Computed values

SrBiO<sub>3</sub> (space group R3)
functional: r2SCAN
vibrational free energy F<sub>vib</sub> at T = 50 K: 48 meV atom⁻¹
vibrational free energy F<sub>vib</sub> at T = 100 K: 45 meV atom⁻¹
vibrational free energy F<sub>vib</sub> at T = 200 K: 31 meV atom⁻¹
vibrational free energy F<sub>vib</sub> at T = 298 K: 7 meV atom⁻¹
vibrational free energy F<sub>vib</sub> at T = 600 K: -104 meV atom⁻¹
vibrational free energy F<sub>vib</sub> at T = 1000 K: -308 meV atom⁻¹

NaTbGeO4 (space group Pnma), at 300 K
functional: r2SCAN
grain-interior phonon thermal conductivity parallel to a at 100 nm grain size: 2.4 W/mK
κ<sub>L</sub> ∥ b (within one 100 nm grain): 3.7 W/mK
single-grain lattice thermal conductivity κ<sub>l</sub> (c axis, 100 nm grain): 2.6 W/mK